Calculated properties

Within r2SCAN+rVV10, Hf0.5Zr0.5O2 (Pca2₁) doped with Sn at 6.25% of the cation sublattice (+2% biaxially strained (111) film, disorder represented by a single Hf15Zr15Sn2O64 SQS, concerted polarization flip along the tetragonal pathway) is found to have a V/N_cation at the transition state of 34.06 Å³ and a theoretical VBM–CBM gap (at the transition state) of 4.45 eV.
Ir(PF3) adsorbed on Si-terminated IrSi(011) (axes b < a < c) precovered with 16.5 Si per nm² (1.57 nm² cell) was studied in r2SCAN+rVV10//rev-vdW-DF2 (remark: the same calculation in rev-vdW-DF2 missed its lab check on clean surfaces; the surface itself rearranges; the layer rearranges into a higher form than its reference, and a lower one may exist), where its ΔE_form (ref. Ir(s), HF(g), PH3(g), H2(g)) equals -3.92 eV and its adsorption energy difference from the bare surface (positive if weaker) equals -1.16 eV.
An Os-on-Ti substitution in rutile titanium dioxide in No. 136 (charge 0, spin 1, about D2h symmetry, nucleus: Ti with 6 O at 1.91 to 2.00 Å, 3.59 Å from the atom with the most spin, mean of 4 alike) was studied in r2SCAN on HSE06 geometries (remark: hardly checked against measurements for such a metal; in a test radical the isotropic part was over 25% off the all-electron value), where its ⁴⁷Ti isotropic hyperfine coupling constant equals -0.68 MHz and its axial component of the ⁴⁷Ti hyperfine tensor, (A∥ − a_iso)/2 equals -0.35 MHz.
A surface Hf atom (bonded to 5 O and N, and to As of the adsorbate; 1.3 Å below the adsorbate-free surface's top heavy atom) beside intact adsorbed AsH3 on aminated m-HfO2(001) (3.8 μ-NH2 nm⁻², 3.8 μ-OH nm⁻²) (surface coverage 0.95 nm⁻²) was studied in r2SCAN ΔSCF on r2SCAN+rVV10 geometries (remark: its lab check passed, but had no case like this; the surface is metastable, as it has a lower form; less sure for a transition metal in a compound), where its XPS chemical shift of Hf 4f7/2 from the substrate component equals -0.22 eV, its initial-state contribution to the Hf 4f7/2 core-level shift relative to the substrate peak equals -0.32 eV and its final-state component of the Hf 4f7/2 CLS (referenced to the substrate line) equals 0.10 eV.
Within GGA-PBEsol, the band of the antisymmetric deformation of CH3 bonded to N (mixed with the antisymmetric deformation of CH3 bonded to Si; 4 modes per cell) at the reacting site before the step O-H* + O-SiMe2(NMe2)* → (O)2SiMe2* + HNMe2 (earlier: SiMe2(NMe2)2 binds at O-H and loses NMe2 as HNMe2) on hydroxylated α-Al2O3(0001) surface with 15.3 bridging OH groups per nm² (supercell cross-section 1.4 nm²) (remark: not checked against measurements; rough, from few k-points) is found to have an IR band intensity per simulation cell (sum over both field directions parallel to the surface) of 40 km/mol.
The complex formed by a Mg-on-Zr substitution and a N-on-O substitution in monoclinic zirconia in No. 14 (charge 0, spin 1/2, on the O site with 3 Zr at a mean 2.09 Å, about C1 symmetry, nucleus: Zr with 6 O at 2.11 to 2.22 Å and 1 N at 2.24 Å, 2.24 Å from the atom with the most spin) was studied in DD-PBE0 on HSE06 geometries (remark: the isotropic part is numerically unsure by about 3 MHz; the isotropic part lacks core polarization), where its ⁹¹Zr Fermi contact term A_iso equals 14.4 MHz.
a Si vacancy near the interface of SiO2 on Si0.75Ge0.25(001) strained to Si (0.9 Å into the Si0.75Ge0.25 from interface 1, at a site bonded to 2 O + 2 Si) was studied in HSE (remark: one site in one model; the defect moves or rebonds away from this site), where its spin-only total magnetic moment of the supercell, charge state -1 equals 1 Bohr magnetons, its shortest interatomic distance across the vacant site, O-Si, for charge state q = -1 equals 1.64 angstrom and its Hirshfeld spin population of the most spin-polarized atom, Si, charge state -1 equals 0.29 Bohr magnetons.
gaseous W(CO)4(py) (name: tetracarbonyl(pyridine)tungsten) was studied in ωB97M-V without VV10//ωB97X-D3(BJ) (remark: not checked against measurements), where its mean static electronic polarizability ⟨α⟩ equals 26.9 Å³.
The (111) surface of SrTiO3 in Pm-3m (cubic perovskite structure, 15.8 Å slab, with a stepped cut in a cell of 5.52 × 9.57 Å) was studied in r²SCAN (remark: in r2SCAN the structure is unstable, or nearly so, even before it's strained; may depend on the slab's thickness; may be a surface state), where its ionisation potential (vacuum level minus highest occupied level) equals 6.19 eV.
Within r²SCAN, an O atom (neighbours Zn at 1.95 Å (which has 4 O), In at 2.11 Å (5 O), In at 2.15 Å (5 O); 2.57 Å from the defect) at interstitial H (charge -1; as H on metal; nearest metals In at 1.8 Å, In at 2.3 Å, In at 2.7 Å, In at 3.0 Å and Ga at 3.2 Å) in amorphous In-Ga-Zn-O (In:Ga:Zn = 3:1:1) (remark: not checked against measurements; a learned potential made the glass; usually not the lowest form at this charge; without the cell's charged background, about 0.2 eV higher per unit of positive charge; with the core hole its sign may differ) is found to have an initial-state contribution to the O 1s binding energy shift from the average over O atoms in the defect-free film of -0.50 eV and an O 1s BE shift (initial state only, same atom, defective minus pristine) of -0.78 eV.
Within rev-vdW-DF2, the dissociation of adsorbed HCOOH into adsorbed CHOH and O on O-precovered Ru(0001) (9.8 O atoms per nm²) (cell cross-section 1.02 nm^2) (remark: the barrier may be too high, as the path starts above the reactants' lowest state) is found to have a breaking O-C bond distance at the TS of 2.13 angstrom, an imaginary frequency of the transition state (magnitude, rigid slab) of 249 cm-1, a net Bader charge of the adsorbate at the transition state of -0.49 e and a change in forward activation energy on including zero-point energy of -0.05 eV.
Within G0W0@ωB97X-D3(BJ)//ωB97X-D3(BJ), gaseous NEtMe2 (name: ethyldimethylamine) is found to have a binding energy of occupied level 7, counted from the highest, with levels of like energy grouped of 14.8 eV, a binding energy of occupied level 8, counted from the highest, with levels of like energy grouped of 15.5 eV, a binding energy of occupied level 9, counted from the highest, with levels of like energy grouped of 16.3 eV and a binding energy of occupied level 10, counted from the highest, with levels of like energy grouped of 19.2 eV.
Within r²SCAN, a Nb-on-Al substitution in IrAl in No. 221 is found to have a net Bader charge of niobium of 1.60 e, a Nb site moment, m(Nb) of 0 Bohr magnetons, a trace of the relaxation volume tensor of 8.5 Å³, a shortest niobium-iridium distance of 2.63 angstrom and a shortest niobium-aluminum distance of 3.03 angstrom.
Within optB88-vdW on rev-vdW-DF2 geometries, an ordered monolayer of the carboxylic acid C7H6O2 (R-COOH → RCOO* + H*, R = phenyl, H* on a surface anion) on clean RuO2(110) surface (Γ = 2.55 molecules nm⁻², 1/cell) (remark: not checked against measurements; r2SCAN+rVV10's magnetism here may be an artefact; noisy by about 0.05 eV) is found to have a bare-surface work function Φ0 of 5.75 eV.
Within rev-vdW-DF2, the SiCl3–H bond-breaking step SiHCl3* → SiCl3* + H* on Si-terminated TaSi2(10-12) with 7.9 CH3 nm⁻² preadsorbed (cell cross-section 1.53 nm^2) (remark: the layer has a lower arrangement that the search missed; the surface itself rearranges; the barrier may be too low, as DFT didn't follow the whole path) is found to have a breaking Si-H bond distance at the TS of 2.10 angstrom, an imaginary frequency of the transition state (magnitude, rigid slab) of 714 cm-1, a net Bader charge of the adsorbate at the transition state of -0.59 e and a change in forward activation energy on including zero-point energy of -0.15 eV.
Within rev-vdW-DF2 with spin-orbit coupling, a bilayer of GaSe-type GaInS2 (S-Ga-In-S from the bottom) in AbbA BaaB stacking (sites lettered from the bottom, anions in capitals) (remark: not checked against measurements) is found to have a theoretical VBM–CBM gap of 1.34 eV.
The reaction Zr-O + HCl → Zr-Cl + H-O of one molecule with one Zr-O bond in Zr2Al2O7 with an amorphous structure (one representative site: d(Zr–O) = 2.18 Å, attacked Zr neighbors 7 O, leaving O neighbors 1 Al + 3 Zr, ∠Zr–O–X = 99°, 99°, 131° from this bond) was studied in PBE0-D3(BJ) on r2SCAN+rVV10 geometries (remark: a learned potential made the glass), where its theoretical band gap Eg at Γ of the pristine host (no molecule present) equals 6.20 eV.
the gas-phase oxygen transfer Rh(acac) + N2O → RhO(acac) + N2 (acac: acetylacetonate) was studied in transition-state theory with Eckart tunneling on ωB97M-V//ωB97X-D3(BJ) (remark: this method missed its lab check on rates; a ground state's spin is unsure; a lower saddle may exist; a far lower saddle may exist), where its log10 of the reaction efficiency k/k_coll at 100 °C in the high-pressure limit equals -6.8, its log10 of the reaction efficiency k/k_coll at 200 °C in the high-pressure limit equals -6.3, its log10 of the reaction efficiency k/k_coll at 300 °C in the high-pressure limit equals -6.0 and its log10 of the reaction efficiency k/k_coll at 400 °C in the high-pressure limit equals -5.8.
Within r2SCAN+rVV10, a metal-ferroelectric-metal stack of (111)-oriented Pca2_1 Hf0.5Zr0.5O2 and Ir(111) electrodes at zero bias (6 cation planes thick, ordered alloy, fcc Ir strained to fit the film, abrupt single-domain model, polarization counted from cubic fluorite, with 1/2 O added for each outermost cation at its top interface, polarized away from the top interface, at the interface that the polarization points toward) (remark: not checked against measurements) is found to have a number of contacts per unit area between film Hf and electrode Ir atoms of 13.3 per nm², a length of the shortest contact between hafnium in the film and iridium in the electrode of 2.95 angstrom and an average Hf(film)–Ir(electrode) contact distance of 3.30 angstrom.
Within harmonic transition-state theory on rev-vdW-DF2, H2O* → OH* + H*, Rh(111), 2.5 Me-amd nm⁻² precoverage (1.57 nm² cell, Me-amd: N,N'-dimethylacetamidinate) (remark: this method missed its lab check on clean surfaces' barriers; any barrier to entering the layer is left out) is found to have a log10 of the reactive sticking coefficient at 300 °C, neglecting site blocking by the layer of -4.4.
Within r2SCAN+rVV10, an F atom (bonded to Mo; F-Mo 1.86 Å) of intact adsorbed MoF6 on hydroxylated (010) face of beta-Ga2O3 bearing 5.8 terminal and 5.8 bridging OH groups per square nanometer (surface coverage 0.73 nm⁻²) (remark: at best metastable, as a reacted form is lower; a bond of the surface opens) is found to have a Δz above the uppermost heavy atom of the adsorbate-free surface of 1.4 angstrom.
AlH(CH3)2 on the Al-terminated (110) surface of Al3Ta precovered with 7.2 Br/nm² (cell cross-section 1.4 nm^2) was studied in RPBE//rev-vdW-DF2 (remark: the same calculation in rev-vdW-DF2 missed its lab check on clean surfaces; the surface itself rearranges; the layer rearranges into a lower form than its reference; may include a further rebuilding of the surface; it binds differently on the clean surface), where its adsorption energy difference from the bare surface (positive if weaker) equals 0.66 eV.
Within PBE0-D3(BJ)/SMD//B3LYP-D4, Ge–O bond cleavage in Ge(SiH3)3-OH (a cluster model of SiGe) by HF together with H3O⁺ in aqueous solution (3 additional explicit water molecules, 1 M preassociated etchant, associative pathway) (remark: this method missed its lab check; in ωB97M-V/SMD it lies below a neighboring minimum, so is no barrier from that side) is found to have a TS2 free energy referenced to the free reactants (H-transfer step, T = 25 °C) of 15.2 kJ/mol.
Within ωB97M-V/SMD//B3LYP-D4, Si–Si scission by aqueous HF/H3O⁺ in Si(SiH3)3-SiH3 (Si cluster model) (3 further explicit waters, etchant at 1 mol/L, its parts already together, an alternative to the lowest path found, dissociative path) (remark: this method missed its lab check) is found to have an effective activation Gibbs energy at 25 °C (maximum rise above the lowest preceding minimum, reactants included) of 191.9 kJ/mol.
Within PBEsol ΔSCF on r2SCAN geometries, a Hf atom (bonded to 6 O at 1.97 to 2.48 Å and 1 N at 2.54 Å; bonded to the added O; 2.6 Å into the monoclinic HfO2(010) from the electrode's outer plane) at interstitial O (4.1 Å into the monoclinic HfO2(010) from the electrode's outer plane) in a stack of (010)-oriented monoclinic HfO2 between two (001)-oriented TiN electrodes (remark: atoms' shifts narrowly missed their lab check; one small model of the interface; the stack has a lower, rebuilt form; includes a wider rearrangement of the stack; atoms move off their sites; without the defect, a final state screened by an electron from the metal, up to 1 eV under the poorly screened one; the frozen core made Hf's shifts 21% too large in test molecules) is found to have a Hf 4f BE shift vs. the same atom without the defect of 0.55 eV, a Hf 4f core-level shift in the initial-state approximation, with respect to the same atom in the absence of the defect of 0.14 eV and a contribution of final-state screening to the hafnium 4f XPS shift compared with the same atom without the defect of 0.41 eV.
substitutional Co on Ti sites at the (113) twin boundary of C54-TiSi2 (Ti-site substitution at a distance of 2.0 Å from the boundary plane, 0.72 nm² per solute atom, lattice parameters ordered a < b < c) was studied in r²SCAN (remark: not checked against measurements), where its E_seg vs. substitutional solute in bulk TiSi2 (E_seg < 0: segregation favored) equals -0.44 eV.
Within PBEsol on HSE06 geometries, Ca on Ga's site next to Ge on Ga's site in wurtzite GaN in P63mc (charge +1, spin 1/2, about C1 symmetry, nucleus: Ge with 4 N at 1.83 to 1.89 Å, part of the defect, 4.92 Å from the atom with the most spin) (remark: the isotropic part lacks core polarization) is found to have a ⁷³Ge Fermi contact hyperfine interaction of 0.34 MHz and a uniaxial part (A∥ − A_iso)/2 of the Ge-73 hyperfine tensor of -0.01 MHz.
Within DFT-LDA, monoclinic (P21/c) Hf0.75Zr0.25O2 with Ti on 6.25% of the cation sites (stress-free, one quasi-random Hf23Zr7Ti2O64 cell) is found to have a tr(ε^S)/3 (static, relative) of 19.0, a smallest principal component of the clamped static dielectric tensor of 15.2, an intermediate principal value of the clamped static dielectric tensor of 19.7 and a largest principal static relative permittivity ε^S of 22.0.
An ordered monolayer of the amine C6H7N (R-NH2 → RNH2*, R = phenyl) on uncoated rutile-phase GeO2(110) (Γ = 3.74 molecules nm⁻², 2/cell) was studied in optB88-vdW on rev-vdW-DF2 geometries (remark: not checked against measurements; sensitive to the slab's thickness; not every molecule is bonded to the surface), where its monolayer formation energy per molecule from the uncoated substrate and the vapor (negative values favorable) equals -1.82 eV.
Within harmonic transition-state theory on RPBE//rev-vdW-DF2, the reaction Hf(CH3O)(MeCp)2(NH2)* → Hf(CH3OH)(MeCp)2(NH)* on Hf/N-terminated HfN(100) (remark: the barrier may be far too high, as the path may not begin at the reactant's lowest pose) is found to have a base-10 logarithm of the forward reaction rate constant in s⁻¹ at 200 °C of -9.3, a base-10 logarithm of the forward reaction rate constant in s⁻¹ at 300 °C of -5.3 and a base-10 logarithm of the forward reaction rate constant in s⁻¹ at 400 °C of -2.6.
SrF2 in Fm-3m (fluorite-type structure, in shear on (001) along [100], other stresses relaxed) was studied in HSE06 on r2SCAN geometries (remark: past the first instability in r2SCAN; on a coarse k-mesh that may miss the band edges), where its band gap at the r2SCAN maximum stress equals 7.95 eV.
Within r²SCAN, V_O near the SiO2/polar-face 4H-SiC interface (model 3) (d = 5.3 Å into a-SiO2 from interface 1, 4H-SiC(0001) Si face / a-SiO2, 2 Si nearest neighbors) (remark: one site in one model; shallow levels aren't counted) is found to have a trap charge state in equilibrium with EF at Ev of 4H-SiC of 2 e and an equilibrium charge state at EF = EC in 4H-SiC of 0.00 e.